Calculated properties

formula & symmetry & case & theory & remark & result \\
\hline
WC-type TaN & - & tantalum vacancy adjacent to a tin dopant on a tantalum site, in the lowest-energy configuration along its migration path & r²SCAN & a rival form or path lies close; not checked against measurements & relaxation volume 1.6 Å³ \\
C1 Ta1 & No. 225 & rhodium diffusing by the vacancy mechanism, substitutional on the Ta site, paired with V_Ta & r²SCAN & not checked against measurements; activation energies built on it missed their lab check & migration barrier in all three dimensions 4.63 eV; maximum saddle-point energy of the dopant-moving jumps, with the lowest dopant–vacancy pair as zero 2.23 eV \\
cubic ZnS & - & tin dopant on a sulfur site & r²SCAN & - & minimum Sn–S interatomic distance in charge state +4 2.62 angstrom; Sn displacement from the ideal lattice site, charge state +4 1.55 angstrom; minimum Sn–Zn interatomic distance in charge state -2 2.39 angstrom; Sn displacement from the ideal lattice site, charge state -2 0.05 angstrom \\
bare Cu(111) slab & - & N atom (bonded to 2 C and Zr; N-C 1.45 to 1.46 Å, N-Zr 2.08 Å) of intact adsorbed Zr(NEtMe)4, surface concentration Γ = 0.67 nm⁻² & r2SCAN ΔSCF on r2SCAN+rVV10 geometries & not checked against measurements; the hole is probably overscreened in this small cell; a charge-transfer final state, so the main line may lie higher & core-level N 1s binding-energy shift (relative to N bonded to 2 C and Zr in gaseous Zr(NEtMe)4, after adding the adsorbate-free surface's work function) 0.04 eV; final-state (screening) part of the N 1s shift (relative to N bonded to 2 C and Zr in gaseous Zr(NEtMe)4, after adding the adsorbate-free surface's work function) -1.48 eV \\
amorphous oxide of In and Zn in the atomic ratio 1:2 & - & Zn atom (bonded to 5 O; 3.22 Å from the defect) at an O vacancy (charge 0; the missing O was bonded to 2 In and 2 Zn; nearest metals In at 1.7 Å, Zn at 2.1 Å, Zn at 2.4 Å, In at 2.6 Å and Zn at 3.2 Å) & r²SCAN & not checked against measurements; a learned potential made the glass; it may ionize in a larger cell; with the core hole its sign may differ & Zn 1s XPS binding energy shift (initial-state approximation) referenced to the mean of all Zn sites in the defect-free film 0.09 eV; Zn 1s binding energy shift in the initial-state approximation, relative to the same atom without the defect 0.07 eV \\
non-crystalline In–Ga–Zn oxide with [In]:[Ga]:[Zn] = 4:1:1 & - & O atom (bonded to 2 In and 1 Ga at 1.79 to 2.22 Å), pristine, quenched model 5 & HSE06 on r2SCAN geometries & such values missed their lab check; a learned potential made the glass; the sign means little, as η is near 1 & nuclear quadrupole coupling constant C_Q of ¹⁷O 3.97 MHz \\
Ge on Ga's site with added H near the interface of Al2O3 on cation-terminated In0.5Ga0.5As(001) & - & 3.6 Å into the In0.5Ga0.5As from interface 1, the upper cation-terminated (001) face of In0.5Ga0.5As against Al2O3 & r²SCAN & one site in one model; the passivant doesn't stay bonded at the defect; includes a wider rearrangement of the stack; not checked against measurements & hydrogen binding energy referenced to the free atom (Fermi energy at the In0.5Ga0.5As valence-band maximum, positive if favourable) 1.72 eV; binding energy with respect to free atomic hydrogen for a mid-gap Fermi level in In0.5Ga0.5As (positive means favourable) 1.63 eV; hydrogen binding energy referenced to the isolated atom in the n-type limit (Fermi energy at the CBM of In0.5Ga0.5As, positive if favorable) 1.53 eV \\
reaction Cu(acac)2(g) + 4 Al(CH3)3(g) → CuAl2(s) + 2 Al(acac)(CH3)2(g) + 8 CH3(g) & - & acac: acetylacetonate & ωB97M(2) with measured sublimation enthalpies and rev-vdW-DF2's formation energy of the solid & the same calculation in ωB97M-V missed its lab check & change in enthalpy on reaction, ΔH, at 298 K 8.38 eV \\
m-HfO2 & - & tantalum dopant on a hafnium site adjacent to a barium dopant on a hafnium site, spin magnetic moments of 1 and 0 μB in charge states 0 and -1, respectively, metastable in charge state -1 & DD-r2SCAN & one charge is never the lowest (negative U) & mass-weighted displacement ΔQ between charge states 0 and -1 4.99 amu^½ Å; maximum displacement of any atom between the q = 0 and q = -1 geometries 0.31 angstrom \\
N2 O1 Si2 & No. 36 & bismuth dopant on a silicon site, charge -2, spin 1/2, about C1 symmetry, nucleus: N with 2 Si at 1.67 to 1.68 Å and 1 Bi at 2.24 Å, 2.24 Å from the atom with the most spin & DD-PBE0 on HSE06 geometries & this charge is never the stable one & ¹⁴N isotropic hyperfine coupling constant 8.41 MHz; axial part b of the ¹⁴N hyperfine interaction (A∥ = a_iso + 2b) 1.72 MHz; CQ(¹⁴N) -2.31 MHz; net spin within the atom's Voronoi cell 0.041 electrons \\
reaction ZrCp2Cl2* + SiCl3* → ZrCp2Cl* + SiCl4* on Si-terminated ZrSi2(021) (axes c < a < b) & - & - & RPBE//rev-vdW-DF2 & - & E_act vs. separately adsorbed reactants 1.45 eV \\
Al1 N2 Ti1 & No. 141 & chlorine in an interstitial position, secondary low-energy Cl kick-out site at N, 3 Al, 3 Ti and 5 N nearest neighbours, off-site N relaxation, 0.24 Å from the nearest ideal N site & r²SCAN & not checked against measurements; the small cell strains the interstitial, raising its energy & relative site energy vs. the most stable r2SCAN site, Cl next to 3 Al and 3 Ti and 5 N, with host N displaced off the lattice sites, ZPE not included 0.15 eV \\